amorphous form of In2O3, O atom (bonded to 4 In; 3.53 Å from the defect) at an O vacancy (charge 0; the missing O was bonded to 4 In; nearest metals In at 1.6 Å, In at 2.1 Å, In at 2.1 Å and In at 2.7 Å); LAK on r2SCAN geometries (remark: such values missed their lab check; a learned potential made the glass; it may ionize in a larger cell); ¹⁷O quadrupole coupling constant (C_Q) -2.03 MHz
the gas-phase dissociation Mo(CO)(CNMe) → Mo(CO) + CNMe, CNMe: methyl isocyanide; ωB97M-V//ωB97X-D3(BJ) (remark: not checked against measurements; a ground state's spin is unsure); bond dissociation energy at 0 K 1.56 eV
amorphous ternary oxide containing indium and zinc in a mole ratio of 1 to 3, Zn atom (bonded to 4 O; 2.63 Å from the defect) at interstitial H (charge -1; as H on metal; nearest metals Zn at 1.7 Å, Zn at 1.7 Å, Zn at 2.6 Å, In at 3.0 Å and Zn at 3.1 Å); r²SCAN (remark: not checked against measurements; a learned potential made the glass; usually not the lowest form at this charge; includes a lasting rearrangement of the glass; without the cell's charged background, about 0.2 eV higher per unit of positive charge; with the core hole its sign may differ); initial-state chemical shift of the Zn 1s binding energy from its mean in the defect-free film 0.27 eV; initial-state Zn 1s core-level shift (CLS) from the same atom's binding energy in the pristine structure -0.02 eV
single Ir atom on Se-deficient freestanding monolayer 1T-PtSe2, one Se atom removed from the top surface, relaxed adsorption geometry, approach from above; r2SCAN+rVV10; Bader charge of Ir 0.13 e; atomic moment of iridium by Hirshfeld analysis 1.00 μ_B; total spin moment of the cell 1 μ_B; shortest Ir–Pt distance d_min 2.52 angstrom
clean (0001) surface of ruthenium, reaction HCOOH → CHO2* + H* (by C-H scission), slab cell with a surface area of 1.01 nm²; rev-vdW-DF2//r2SCAN+rVV10 (remark: not checked against measurements); energy of the adsorbed products relative to the separated reactants, with surface annealing -1.44 eV
F-terminated amorphous Al2O3 (7.2 F nm⁻²), reaction F* + MoOCl4 → MoOFCl4* (bound by one of its O in the place of that F), slab cell with a surface area of 1.11 nm²; r2SCAN+rVV10 (remark: one patch of a glass that a learned potential made; the slab has a lower form); dTS(Mo–F) of the bond formed in the reaction 2.04 angstrom; dTS(O–Al) of the bond formed in the reaction 1.83 angstrom; F–Al separation at the saddle point for the bond that breaks 2.43 angstrom; lower bound on the imaginary frequency of the transition state 117 1/cm
near-interface N dangling bond back-bonded to two Si for Si3N4 on polar GaN faces, 3.3 Å into the amorphous Si3N4 from interface 1, the Ga face, (0001), of GaN against Si3N4, Fermi level at the VBM of GaN, against H2 molecules; r²SCAN (remark: one site in one model; the defect moves or rebonds away from this site; not checked against measurements); formation energy in charge state -1, referenced to the H-passivated site 3.45 eV
Ge in Fd-3m, Ga substituting for Ge at the (111) coherent twin boundary, charge q = -1, vs. the same site in the bulk crystal; r2SCAN (VASP) (remark: not checked against measurements); site energy at 1.2 Å from the fault center (hexagonal stacking) 0.014 eV; site energy ΔE in a cubic (ABC) stacking environment, 2.1 Å from the central plane of the planar defect 0.018 eV; site energy ΔE in a cubic (ABC) stacking environment, 4.5 Å from the central plane of the planar defect 0.001 eV; site energy ΔE in a cubic (ABC) stacking environment, 5.3 Å from the central plane of the planar defect 0.002 eV
MgCl2(10-14) facet, reaction Mg* + Cl* + HCOOH(g) → Mg(HCOO)* + HCl(g) at a top Mg atom (originally bonded to 5 Cl), A = 1.56 nm² per surface cell; ωB97M-V//r2SCAN+rVV10 (remark: not checked against measurements); reaction energy ΔE for taking up the ligand -0.17 eV
amorphous HfO2 with 6.7 OH/nm², reaction O-H* + HfCp(NMe2)3 → O-Hf(C5H5)(NMe2)2* + HNMe2 (HfCp(NMe2)3 = (cyclopentadienyl)tris(dimethylamido)hafnium) at a full inhibitor layer of butyl(dimethylamino)dimethylsilane (bound by SiMe2(nBu)(NMe2) + H* → SiC6H15* + C2H7N; 2.5 per nm²), in-plane cell area 1.19 nm², pressure of the gas 10 Pa; transition-state theory on optB88-vdW//r2SCAN+rVV10 (remark: not checked against measurements; from a constrained structure, not a true saddle; one patch of a glass that a learned potential made; the final products' energy is unknown; with estimated vibrations); log10 of the net rate per site in s⁻¹ at 150 °C, for this reaction in the absence of competing ones -71.7; log10 of the net rate per site in s⁻¹ at 250 °C, for this reaction in the absence of competing ones -59.4; log10 of the net rate per site in s⁻¹ at 350 °C, for this reaction in the absence of competing ones -51.0
reaction Rh(acac)* + H* → Rh* + Hacac* on Al/Rh-terminated RhAl(110), Hacac: acetylacetone (enol), acac: acetylacetonate; harmonic transition-state theory on optB88-vdW//rev-vdW-DF2 (remark: the same calculation in rev-vdW-DF2 missed its lab check on barriers; a much lower path may exist; an earlier saddle may be higher); log10 of the forward reaction rate per site in s⁻¹ at unit coverages and 200 °C -3.5; log10 of the forward reaction rate per site in s⁻¹ at unit coverages and 300 °C -0.4; log10 of the forward reaction rate per site in s⁻¹ at unit coverages and 400 °C 1.8; 300 °C reverse rate constant per site at unit coverages, log10(k/s⁻¹) 10.0
product complex of the gas-phase ligand exchange Mo(CH2CHCH2)Cp(CO)2 + Si2H6 → MoHCp(CO)2 + CH2CHCH2SiH2SiH3, multiplicity = 1; r2SCAN-D4//ωB97X-D3(BJ) (remark: not checked against measurements); ΔH(298 K) relative to separated reactants 2.7 kJ/mol
lone Nb atom on a substrate-free pristine 1T-SnS2 single layer, at the top of the penetration barrier; r2SCAN+rVV10; distance from the sheet's mid-plane 0.89 angstrom; Bader charge of Nb 1.65 e; shortest Nb–S distance d_min 2.26 angstrom; shortest Nb–Sn distance d_min 2.72 angstrom; distortion energy of the sheet 7.13 eV
α-cristobalite SiO2(101) with 4.9 NH2 per nm², band of the symmetric Si-C stretch of CH3 bonded to Si (mixed with the bend of NH bonded to two Si; one mode per cell) at the reacting site after the step N-H* + SiMe3(NMe2) → N-SiMe3* + HNMe2, 1.6 nm² cell; r2SCAN+rVV10 (remark: not checked against measurements; one of several forms of this termination; the product may have lower forms; less sure, as it couples to atoms that were held); IR intensity per cell with the field normal to the surface 4.0 km/mol
oxygen interstitial close to the amorphous Al2O3/amorphous InGaZn4O7 interface, 7.0 Å into the amorphous InGaZn4O7 from interface 2, bonded to 1 In + 3 Zn at charge +2, bonded to 1 Ga + 2 In + 1 Zn at charge -2, Fermi level at the VBM of amorphous InGaZn4O7, against O2 molecules; HSE (remark: one site in one model; the defect moves or rebonds away from this site; not checked against measurements); defect formation energy in charge state +2 -0.83 eV; defect formation energy in charge state +1 -0.08 eV; defect formation energy in charge state 0 0.84 eV; defect formation energy in charge state -1 2.80 eV
a-InGaZnO (In:Ga:Zn = 2:3:1), O atom (bonded to 1 In, 1 Ga and 1 Zn; 2.80 Å from the defect) at an O vacancy holding one H (charge +1; as H on metal; the missing O was bonded to 2 In, 1 Ga and 1 Zn; nearest metals Ga at 1.8 Å, In at 2.1 Å, Zn at 2.5 Å, In at 2.5 Å and In at 3.6 Å); r²SCAN (remark: not checked against measurements; a learned potential made the glass; without the cell's charged background, about 0.2 eV higher per unit of positive charge; with the core hole its sign may differ); initial-state chemical shift of the O 1s binding energy from its mean in the defect-free film 0.08 eV; initial-state O 1s core-level shift (CLS) from the same atom's binding energy in the pristine structure 0.06 eV